Computed values

amorphous Ga2O3 (a-Ga2O3), Ga atom (bonded to 4 O; 2.93 Å from the defect) at an O vacancy holding one H (charge +1; as H on metal; the missing O was bonded to 3 Ga; nearest metals Ga at 1.7 Å, Ga at 2.0 Å, Ga at 2.0 Å, Ga at 2.9 Å and Ga at 3.1 Å) / HSE06 on r2SCAN geometries (remark: such values missed their lab check; a learned potential made the glass) / ⁷¹Ga QCC (C_Q): 27.4 MHz
amorphous phase of In-Ga-Zn-O with 2:2:1 cation stoichiometry, Ga atom (bonded to 4 O; 3.64 Å from the defect) at interstitial H (charge -1; as a hydroxyl; nearest metals Ga at 2.6 Å, In at 2.6 Å, Ga at 2.6 Å, In at 2.7 Å and Ga at 3.1 Å) / HSE06 on r2SCAN geometries (remark: such values missed their lab check; a learned potential made the glass; it may ionize in a larger cell; metals trap two of the electrons, and in HSE06 such forms are almost never as stable as charge +1) / ⁷¹Ga QCC (C_Q): 8.7 MHz
indium gallium oxide (amorphous, 1 In per 2 Ga), Ga atom (bonded to 4 O at 1.81 to 1.89 Å) (the highest in coupling of 3 such), non-defective cell, melt-quench realization 2 / r2SCAN with semicore states (remark: such values missed their lab check; a learned potential made the glass; the sign means little, as η is near 1) / ⁷¹Ga QCC (C_Q): -11.1 MHz
amorphous InGaZnO4 (a-InGaZnO4), Ga atom (bonded to 4 O; 2.83 Å from the defect) at an O vacancy holding one H (charge +1; as H on metal; the missing O was bonded to 2 Ga and 1 Zn; nearest metals Ga at 1.8 Å, Zn at 2.0 Å, Ga at 2.8 Å, In at 2.9 Å and In at 3.4 Å) / LAK on r2SCAN geometries (remark: such values missed their lab check; a learned potential made the glass; includes a lasting rearrangement of the glass; the sign means little, as η is near 1) / ⁷¹Ga QCC (C_Q): 18.1 MHz
amorphous phase of In-Ga-Zn-O with 1:2:1 cation stoichiometry, Ga atom (bonded to 4 O; 2.49 Å from the defect) at interstitial H (charge +1; as a hydroxyl; nearest metals Zn at 2.3 Å, Ga at 2.5 Å, In at 2.7 Å, Zn at 2.8 Å and Ga at 3.0 Å) / HSE06 on r2SCAN geometries (remark: such values missed their lab check; a learned potential made the glass; includes a lasting rearrangement of the glass) / ⁷¹Ga QCC (C_Q): 20.3 MHz
amorphous In-Ga-Zn oxide (In:Ga:Zn = 1:3:2), Ga atom (neighbours O at 1.81, 1.85 and 1.85 Å; H at 1.64 Å; nearest metal Ga at 3.06 Å; 1.64 Å from the defect) at an O vacancy holding two H (charge 0; as two H on metals; the missing O was bonded to 2 Ga and 1 Zn; nearest metals Ga at 1.7 Å, Zn at 2.0 Å, Ga at 2.0 Å, Ga at 3.1 Å and In at 3.4 Å) / LAK on r2SCAN geometries (remark: such values missed their lab check; a learned potential made the glass) / ⁷¹Ga QCC (C_Q): 8.7 MHz / asymmetry ηQ of the quadrupole coupling tensor: 0.24
amorphous In-Ga oxide (In:Ga = 3:1), Ga atom (bonded to 4 O; 3.90 Å from the defect) at an O vacancy holding one H (charge -1; as H on metal; the missing O was bonded to 3 In and 1 Ga; nearest metals Ga at 1.3 Å, In at 1.7 Å, In at 2.6 Å, In at 2.6 Å and In at 3.7 Å) / LAK on r2SCAN geometries (remark: such values missed their lab check; a learned potential made the glass; metals trap two of the electrons, and in HSE06 such forms are almost never as stable as charge +1) / ⁷¹Ga QCC (C_Q): -14.5 MHz
amorphous phase of In-Ga-Zn-O with 4:1:1 cation stoichiometry, Ga atom (bonded to 5 O; 2.65 Å from the defect) at interstitial H (charge +1; as a hydroxyl; nearest metals Zn at 2.3 Å, In at 2.6 Å, Ga at 2.7 Å, In at 2.7 Å and In at 2.9 Å) / r2SCAN meta-GGA (remark: such values missed their lab check; a learned potential made the glass; includes a lasting rearrangement of the glass) / ⁷¹Ga QCC (C_Q): -9.8 MHz / asymmetry ηQ of the quadrupole coupling tensor: 0.47
amorphous phase of In-Ga-Zn-O with 1:1:2 cation stoichiometry, Ga atom (bonded to 4 O at 1.82 to 1.91 Å) (the higher in coupling of 2 such), non-defective cell, melt-quench realization 1 / HSE06 on r2SCAN geometries (remark: such values missed their lab check; a learned potential made the glass) / ⁷¹Ga QCC (C_Q): 22.9 MHz
amorphous In-Ga oxide (In:Ga = 1:1), Ga atom (bonded to 4 O; 1.83 Å from the defect) at an O vacancy (charge +2; the missing O was bonded to 1 In and 2 Ga; nearest metals Ga at 1.7 Å, Ga at 1.8 Å, In at 2.1 Å, Ga at 3.0 Å and Ga at 3.2 Å) / HSE06 on r2SCAN geometries (remark: such values missed their lab check; a learned potential made the glass; the sign means little, as η is near 1) / ⁷¹Ga QCC (C_Q): -13.0 MHz
amorphous Ga-Zn oxide (Ga:Zn = 5:1), Ga atom (bonded to 5 O; 3.71 Å from the defect) at an O vacancy (charge +2; the missing O was bonded to 2 Ga and 1 Zn; nearest metals Ga at 2.0 Å, Zn at 2.4 Å, Ga at 2.9 Å, Ga at 3.0 Å and Ga at 3.1 Å) / LAK on r2SCAN geometries (remark: such values missed their lab check; a learned potential made the glass; includes a lasting rearrangement of the glass) / ⁷¹Ga QCC (C_Q): -10.8 MHz
amorphous In-Ga-Zn oxide (In:Ga:Zn = 1:1:4), Ga atom (bonded to 4 O; 3.38 Å from the defect) at an O vacancy holding one H (charge -1; as H on metal; the missing O was bonded to 2 Ga and 1 Zn; nearest metals Ga at 1.8 Å, Zn at 1.9 Å, Ga at 2.7 Å, Ga at 3.1 Å and Ga at 3.4 Å) / HSE06 on r2SCAN geometries (remark: such values missed their lab check; a learned potential made the glass; it may ionize in a larger cell; metals trap two of the electrons, and in HSE06 such forms are almost never as stable as charge +1) / ⁷¹Ga QCC (C_Q): 32.0 MHz